First-principles data

At the TASK level, H_i near the SiO2/Si0.75Ge0.25(110) interface, Si0.75Ge0.25 coherently strained to Si (host a-SiO2, depth from interface 2: 5.2 Å, bonded neighbors: 1 O at q = +1, 1 Si at q = -1) (remark: one site in one model; one charge is only metastable; its depth differs with its charge; the same calculation in HSE06 missed its lab check) shows a (+1/0) charge transition level above the VBM of Si0.75Ge0.25 of 1.27 eV.
According to HSE, a Si vacancy with added H near the interface of HfO2/SiO2 on Si0.75Ge0.25(001) strained to Si (Si0.75Ge0.25 side, 3.1 Å from interface 1, i.e. the upper (001) face of Si0.75Ge0.25 meeting SiO2) (remark: one site in one model; one charge is only metastable; an unsure charge correction; this method missed its lab check) has a (+1/-4) charge transition level above the VBM of Si0.75Ge0.25 of -0.25 eV, a (-2/-3) charge transition level above the VBM of Si0.75Ge0.25 of -2.33 eV and a (-3/-4) charge transition level above the VBM of Si0.75Ge0.25 of -0.49 eV.